{"compound": "tetragonal Br5 Ni1 Rb2(100) slab", "space_group": "I4mm", "system": "film thickness 11.1 Å", "method": "HISS", "E_vac − E_VBM [eV]": 7.35}
{"compound": "trigonal Rb2 S4 Sc1 Y1(11-20) slab", "space_group": "P-3m1", "system": "film thickness 7.8 Å", "method": "LDA", "E_vac − E_VBM [eV]": 4.52}
{"compound": "MgCu2SiS4", "space_group": "I-42m", "system": "(100) surface, 8.1 Å film", "method": "HSE06", "E_vac − E_VBM [eV]": 6.28}
{"compound": "tetragonal Cd1 Ge1 Na2 O4(100) slab", "space_group": "I-4", "system": "film thickness 5.1 Å", "method": "HSE06", "E_vac − E_VBM [eV]": 5.95}
{"compound": "RbY2TlS4", "space_group": "P-6m2", "system": "(11-20) surface, 8.0 Å film", "method": "r²SCAN", "E_vac − E_VBM [eV]": 4.72}
{"compound": "trigonal Pt1 Se6 Sn2", "space_group": "P-31m", "system": "two-dimensional structure, 2 monolayers", "method": "r2SCAN+rVV10", "E_vac − E_VBM [eV]": 6.21}
{"compound": "AgHg2AlSe4", "space_group": "I-42m", "system": "(100) surface, 9.0 Å film", "method": "r²SCAN", "E_vac − E_VBM [eV]": 6.10}
{"compound": "t-hafnium(IV) oxide(101) slab", "system": "film thickness 14.6 Å", "method": "LDA", "E_vac − E_VBM [eV]": 7.10}
{"compound": "monoclinic KCN (potassium cyanide)", "space_group": "Cc", "system": "(010) surface, film thickness 8.7 Å", "method": "PBEsol", "E_vac − E_VBM [eV]": 6.10}
{"compound": "monoclinic Hf1 S5 Se3 Sn3", "space_group": "Pm", "system": "two-dimensional structure, 1-layer", "method": "r2SCAN+rVV10+SOC", "E_vac − E_VBM [eV]": 6.32}
{"compound": "monoclinic Pb3 S1 Se3 Sn1(010) slab", "space_group": "Cm", "system": "film thickness 8.5 Å", "method": "PBEsol", "E_vac − E_VBM [eV]": 4.52}
{"compound": "rhombohedral In4 P3 Sb1(11-20) slab", "space_group": "R3m", "system": "film thickness 10.7 Å", "method": "r2SCAN+D3(BJ)+SOC", "E_vac − E_VBM [eV]": 5.00}
{"compound": "orthorhombic Cd1 Ra1 Sb2 Sr1(110) slab", "space_group": "Cmc2_1", "system": "film thickness 9.4 Å", "method": "HISS", "E_vac − E_VBM [eV]": 3.35}
{"compound": "CuC4N2H4Cl2", "system": "neutral Va_Cl in a sheet, 26 atoms/cell", "method": "r²SCAN", "remark": "doubtful", "E_vac − E_VBM [eV]": 3.98}
{"compound": "InAl2Sb3", "space_group": "Imm2", "system": "(010) surface, 13.3 Å film", "method": "LDA", "E_vac − E_VBM [eV]": 4.75}
{"compound": "monoclinic F1 Lu1 O3 Se1(010) slab", "space_group": "P2_1/m", "system": "film thickness 3.4 Å", "method": "HSE06", "E_vac − E_VBM [eV]": 7.25}